## reactant complex of the gas-phase ligand exchange Si(CH3)3(N(CH3)2) + BH3 → SiH(CH3)3 + BH2N(CH3)2, multiplicity = 1
ωB97X-D3(BJ) results
distance between the B and N atoms that become bonded in the reaction: 1.64 Å
Mayer bond order of the B–N bond formed in the reaction: 0.69

## the gas-phase ligand exchange BCl3 + Al(N(CH3)2)3 → BCl2N(CH3)2 + Al(N(CH3)2)2Cl
ωB97X-D3(BJ) results
r(B–N) for the bond formed in the first product: 1.39 Å
Mayer bond order of the new B-N bond in the first product: 1.48
Hirshfeld charge of B in the first product: 0.16 e
length of the newly formed Al–Cl bond in the second product: 2.10 Å
Mayer bond order (MBO) of the newly formed Al–Cl bond in the second product: 1.13
Hirshfeld charge of the aluminum atom in the second product: 0.57 e

## first intermediate in the aqueous cleavage of the B-N bond of B(OH)2-NHB(NH2)2 (a cluster model of boron nitride) by OH⁻, 3 further explicit waters, etchant at 1 mol/L, associative path; at this point: adduct
B3LYP-D4/C-PCM results
d(B–N) for the bond to the leaving group: 1.520 Å

## the transition state of the gas-phase ligand exchange Ti(N(CH3)2)3Cp + BH3 → TiH(N(CH3)2)2Cp + BH2N(CH3)2, singlet path, step 2 of 2
ωB97X-D3(BJ) results
distance between the B and N atoms that become bonded in the reaction: 1.46 Å
Mayer bond order of the B–N bond formed in the reaction: 1.06

## the second transition state in the aqueous cleavage of the B-N bond of B(OH)2-NHBH2 (a cluster model of boron nitride) by water (helped by H3PO4), 3 further explicit waters, etchant at 1 mol/L, associative path; at this point: 2 H transfers
B3LYP-D4/C-PCM results
d(B–N) for the bond to the leaving group: 1.589 Å
unsigned wavenumber of the imaginary mode: 1044 cm⁻¹

## first intermediate in the aqueous cleavage of the B-N bond of B(OH)2-NHSiH3 (a cluster model of SiBN) by water (helped by H3PO4), 3 further explicit waters, etchant at 1 mol/L, associative path; at this point: adduct
B3LYP-D4/C-PCM results
d(B–N) for the bond to the leaving group: 1.618 Å

## first intermediate in the aqueous cleavage of the B-N bond of B(OH)2-NHSiH3 (a cluster model of SiBN) by water, 3 further explicit waters, in pure water, associative path; at this point: adduct
B3LYP-D4/C-PCM results
d(B–N) for the bond to the leaving group: 1.514 Å

## the first intermediate in the aqueous cleavage of the B-N bond of B(OH)2-NHB(NH2)2 (a cluster model of boron nitride) by F⁻, 3 further explicit waters, etchant at 1 mol/L, associative path; at this point: adduct
B3LYP-D4/C-PCM results
d(B–N) for the bond to the leaving group: 1.525 Å
d(B–F) of the new bond: 1.475 Å
angle between the newly formed bond and the leaving-group bond: 107 deg

## Al [Fm-3m, cubic], interstitial-interstitial B–N complex, 108-atom host supercell
DFT (r2SCAN) results
pair separation r(B–N) for the most stable structure identified: 3.27 Å

## gaseous B(NH2)2⁺, singlet, cation of: diamidoboron
ωB97X-D3(BJ) results
r(B-N) (center to ligand): 1.333 Å
N–B–N angle: 180 deg

## intermediate in the aqueous cleavage of the B-N bond of B(OH)2-NHBH2 (a cluster model of boron nitride) by F⁻, 3 further explicit waters, etchant at 1 mol/L, associative path; at this point: adduct
B3LYP-D4/C-PCM results
d(B–N) for the bond to the leaving group: 1.529 Å
d(B–F) of the new bond: 1.476 Å
angle between the newly formed bond and the leaving-group bond: 108 deg

## second transition state in the aqueous cleavage of the B-N bond of B(OH)2-NHBH2 (a cluster model of boron nitride) by acid hydrolysis with H3O⁺, 3 further explicit waters, etchant at 1 mol/L, associative path; at this point: H transfer
B3LYP-D4/C-PCM results
d(B–N) for the bond to the leaving group: 1.564 Å
unsigned wavenumber of the imaginary mode: 1006 cm⁻¹

## third transition state in the aqueous cleavage of the B-N bond of B(OH)2-NHBH2 (a cluster model of boron nitride) by HF with H3O⁺, 3 further explicit waters, etchant at 1 mol/L, its parts already together, associative path; at this point: H transfer
B3LYP-D4/C-PCM results
d(B–N) for the bond to the leaving group: 1.574 Å
unsigned wavenumber of the imaginary mode: 1005 cm⁻¹

## the first transition state in the aqueous cleavage of the B-N bond of B(NH2)(OH)-NHB(NH2)2 (a cluster model of boron nitride) by acid hydrolysis with H3O⁺, 3 further explicit waters, etchant at 1 mol/L, associative path; at this point: B-O forms
B3LYP-D4/C-PCM results
d(B–N) for the bond to the leaving group: 1.428 Å
unsigned wavenumber of the imaginary mode: 190 cm⁻¹
forming B–O bond distance: 2.071 Å
bond angle between the attacking and departing groups: 105 deg

## second transition state in the aqueous cleavage of the B-N bond of B(OH)2-NHB(NH2)2 (a cluster model of boron nitride) by water (helped by H3PO4), 3 further explicit waters, etchant at 1 mol/L, associative path; at this point: H transfer
B3LYP-D4/C-PCM results
d(B–N) for the bond to the leaving group: 1.655 Å
unsigned wavenumber of the imaginary mode: 669 cm⁻¹

## first transition state in the aqueous cleavage of the B-N bond of B(OH)2-NHBH2 (a cluster model of boron nitride) by HF with H3O⁺, 3 further explicit waters, etchant at 1 mol/L, its parts already together, associative path; at this point: B-F forms and H transfer
B3LYP-D4/C-PCM results
d(B–N) for the bond to the leaving group: 1.477 Å
unsigned wavenumber of the imaginary mode: 385 cm⁻¹
forming B–F bond distance: 1.852 Å
bond angle between the attacking and departing groups: 101 deg

## gaseous B(NMe2)2⁺, singlet, cation of: bis(dimethylamido)boron
ωB97X-D3(BJ) results
r(B-N) (center to ligand): 1.331 Å
N–B–N angle: 180 deg

## the second intermediate in the aqueous cleavage of the B-N bond of B(OH)2-NHSiH3 (a cluster model of SiBN) by HF, 3 further explicit waters, etchant at 1 mol/L, associative path; at this point: adduct
B3LYP-D4/C-PCM results
d(B–N) for the bond to the leaving group: 1.618 Å
d(B–F) of the new bond: 1.433 Å
angle between the newly formed bond and the leaving-group bond: 105 deg

## gaseous [B(NEtMe)3]2
PBE0-D3(BJ) results
remark: a species has a lower, rearranged form
B-N bond length (central atom to ligand): 1.437 Å
q_IAO of the central B: 0.34 e
Bader charge of the central B atom: 2.24 e
distance between the two central atoms: 4.916 Å

## second transition state in the aqueous cleavage of the B-N bond of B(OH)2-NHBH2 (a cluster model of boron nitride) by H3PO4, 3 further explicit waters, etchant at 1 mol/L, associative path; at this point: H transfer
B3LYP-D4/C-PCM results
d(B–N) for the bond to the leaving group: 1.525 Å
unsigned wavenumber of the imaginary mode: 368 cm⁻¹

## an intermediate of the gas-phase ligand exchange Nb((CH3)3CN)(N(CH3)2)3 + BH3 → NbH((CH3)3CN)(N(CH3)2)2 + BH2N(CH3)2, singlet, with both the old and the new bonds
ωB97X-D3(BJ) results
distance between the B and N atoms that become bonded in the reaction: 1.55 Å
Mayer bond order of the B–N bond formed in the reaction: 0.87

## second intermediate in the aqueous cleavage of the B-N bond of B(NH2)(OH)-NHB(NH2)2 (a cluster model of boron nitride) by HF2⁻, 3 further explicit waters, etchant at 1 mol/L, associative path; at this point: adduct
B3LYP-D4/C-PCM results
d(B–N) for the bond to the leaving group: 1.595 Å
d(B–F) of the new bond: 1.438 Å
angle between the newly formed bond and the leaving-group bond: 105 deg